DFT results

Compound, Space group, Case, Method, Remark, Result
hexagonal Mn3Ge, -, +2.4% (0001) biaxial strain, HSE06 hybrid DFT, -, mean atomic volume 17.0 Å3/atom
Er1 Fe2 Si2, "I4/mmm, no. 139", "(001) in-plane biaxial strain of +2%, no out-of-plane cell relaxation", PBEsol+SOC, -, largest single-site spin moment (m_max) 2.426 μB; largest magnitude of the atomic orbital moment μL 3.414 μB
Al1 Ga3 N3 Sb1, "Cm, no. 8", +1.2% (001) biaxial strain, DFT (PBEsol), without LO-TO splitting, top zone-centre optical mode 601 cm-1
Cu5 W1, "R32, no. 155", -, MACE-MPA-0 (machine-learned potential), -, bulk modulus 184 GPa
Hg1 In4 Se1 Te2, "P2/m, no. 10", at 1 GPa, PET-MAD-S 1.6 (machine-learned potential), -, lowest optical-branch frequency at the BZ center (negative for an imaginary mode) 35.05 cm-1
C1 In1 Ta2, "R3m, no. 160", -, DFT (PBEsol), -, mean atomic volume 15.2 Å3/atom
KB2BiO6, R-3, -, DD-r2SCANH, -, calculated minimum direct energy gap 5.178 eV
B2 V1, "R-3m, no. 166", -1.6% axial strain in the [0001] direction, rSCAN, -, D(E) averaged from about 0.2 eV below to about 0.2 eV above EF 0.179 states/eV per atom
SnGe, Cm, on the lattice of AlGe, HSE06 hybrid DFT, -, calculated electronic band gap 0.00 eV
ordered WSe0.25Te1.75, "Cm, no. 8", -, rVV10, -, mean atomic volume 26.0 Å3/atom
Co1 Mn1, "Pmma, no. 51", -, r2SCAN meta-GGA, -, mean atomic volume 10.1 Å3/atom
Ta2NbN3, Ima2, -, DFT (PBEsol), -, mean atomic volume 11.2 Å3/atom
Al4 Hf1 Ta1, "F-43m, no. 216", -, DFT-LDA, -, heat of formation -0.32 eV/atom
Ga1 Ge1 In1 Te3, "I4mm, no. 107", -, DFT (PBEsol), -, bulk modulus 42 GPa
ordered ZrW0.5Mo1.5, "R-3m, no. 166", -, HSE06 hybrid DFT, -, single-crystal elastic constant C33 330.0 GPa; single-crystal elastic constant C44 70.23 GPa; Poisson's ratio (Voigt–Reuss–Hill average) 0.344; polycrystalline P-wave velocity 5.591 km s⁻¹; polycrystalline shear wave velocity 2.729 km s⁻¹; ΘD (elastic) 347.4 K
Co1 Ru1 Y4, "I422, no. 97", -, r2SCAN meta-GGA, -, ρ_calc 5.965 g/cc; mean nearest-neighbor separation 2.933 Å; cell parameter a 6.782 Å; c-axis length 6.242 Å; average distance from the Y site to its 4 nearest neighbors 2.933 Å
Ag3 Ni1 Pd1, "P2/m, no. 10", -, DFT (PBEsol), -, calculated electronic band gap 0.00 eV
Sc2CuSi2, P4/mbm, -, HSE06 hybrid DFT, without LO-TO splitting, top zone-centre optical mode 419 cm-1
Al4P2AsSb, R3m, "+3% biaxial strain in the (0001) plane, other dimensions held", r2SCAN50, -, calculated minimum direct energy gap 3.443 eV
B1 Nb2 Ru6, "Fm-3m, no. 225", -, r2SCAN meta-GGA, -, D(E) averaged from about 0.2 eV below to about 0.2 eV above EF 0.607 states/eV per atom
Pt1 Y1, "Pm-3m, no. 221", -, DFT (PBEsol), doubtful: two programs disagree under PBEsol, EPC constant λ 0.410
ordered In0.4Al0.6As0.8P0.2, "R3m, no. 160", -, DFT (PBEsol), -, polycrystalline shear wave velocity 2.807 km s⁻¹; ΘD (elastic) 321.3 K
Cu3 Ta1, "P4/mmm, no. 123", -, TM, -, heat of formation 0.37 eV/atom
Ba2 H7 Tc1, "Cm, no. 8", [001]–[010] shear strain: +6.75%, DFT (PBEsol), -, calculated minimum direct energy gap 1.660 eV